[r²SCAN+U] Fe2O9W2 [Cmc2_1]: formation energy = -1.93 eV per atom
[r2SCAN] B4Fe3MnSi [P4_2mc]: density = 6.42 g/cm³, cohesive energy = 5.41 eV/atom, states at Fermi level = 0.411 per eV per atom
[r2SCAN] Fe2Ge2Ho [I4/mmm]: bulk modulus = 116 GPa
[r2SCAN] Fe4GeSnV2 [P4/mmm]: shear modulus = 90 GPa, Young's modulus = 228 GPa
[HSE06] AgBI4 [P-42c]: calculated band gap = 3.66 eV
[spin-polarised G0W0@HSE06] InMoO3 [R32], start: HSE06: margin from the conduction edge up to the lowest empty d level by G0W0 from HSE06 = 1.32 eV
[r²SCAN+U] MnFe3O2(PO4)2 [P-1]: formation energy = -2.14 eV per atom
[r²SCAN+rVV10] K4HgP2 [R-3m], (0001) surface: surface energy = 0.24 J/m²
[r2SCAN] Ba2BiCoO6 [I4/mmm] (remark: the magnetic order is undecided): largest atomic moment = 2.72 μB, magnetisation = 0.00 T
[BEEF-vdW] Sc3Co4Pd2In2Sn [Immm] (remark: the magnetic order is undecided): net magnetic moment = 0.25 μB per atom
[r2SCAN] Ba3Sn3N4 [P1]: formation energy = -0.58 eV per atom
[r2SCAN] LiBe2AlO4 [I-4]: volume = 8.1 Å³ per atom
[r²SCAN+rVV10] BiMo2O7 [Pnma]: volume = 13.5 Å³ per atom
[PET-MAD, harmonic, on a structure that the potential relaxed and DFT didn't] O5Pt2Se [Cmcm]: lowest optical phonon at Γ (negative if imaginary) by a learned potential = 73 cm⁻¹, highest phonon at Γ without the LO shift by a learned potential = 791 cm⁻¹, lowest phonon among the waves that double the cell (negative if imaginary) by a learned potential = 24 cm⁻¹, most imaginary phonon (negative, or 0 if there is none) by a learned potential = 0 cm⁻¹, top of the phonon spectrum by a learned potential = 795 cm⁻¹, mean phonon frequency by a learned potential = 371 cm⁻¹
[r2SCAN] HgZnAs2 [P42/m]: volume = 27.1 Å³ per atom
[r²SCAN+rVV10] SnMo2O7 [P21/c]: net magnetic moment = 0.00 μB per atom
[r2SCAN] GaHfN [I4/mmm]: density = 8.59 g/cm³, energy above competing phases = 256 meV/atom, cohesive energy = 5.69 eV/atom, states at Fermi level = 0.36 per eV per atom
[r2SCAN] Co3MgZn2 [C2/m]: density = 6.86 g/cm³, energy above competing phases = 58 meV/atom, cohesive energy = 3.16 eV/atom, states at Fermi level = 0.51 per eV per atom
[r2SCAN] La3Rh4Zn4 [Immm]: bulk modulus = 100 GPa
[r²SCAN+rVV10] Sn5Te4 [I4/m]: formation energy = -0.07 eV per atom
[r2SCAN] BCo2Ir [Cmcm]: largest atomic moment = 1.57 μB, magnetisation = 0.97 T, size of the spin polarisation at Fermi level = 48 %, lead of parallel spins over the best other order = 86 meV per magnetic atom
[r2SCAN] Ba(O2)3 [C2/c], (310) surface: work function = 4.97 eV
[r2SCAN] Cu2Eu3Se4 [R-3m]: formation energy = -1.57 eV per atom
[r2SCAN] B3Zr [R-3m]: net magnetic moment = 0.00 μB per atom